Calculated properties

HSE06@PBE gives the (110) surface of Rb2SiF6 (Fm-3m) (12.2 Å film) an electron affinity of 1.14 eV. HSE06@PBE gives a nanosheet of BiSbTe₃ (P2/m) (2 layers) an electron affinity of 4.17 eV. HSE06@PBE predicts that the (11-20) surface of Al2O3 (R3m) (7.5 Å film) has an electron affinity of 2.96 eV. As measured, Al2O3 (amorphous) has an electron affinity of 3 eV. PW91 gives a (111)-oriented surface of vacancy-ordered double perovskite Rb₂SnBr₆ (6.1 Å film) an electron affinity of 4.59 eV.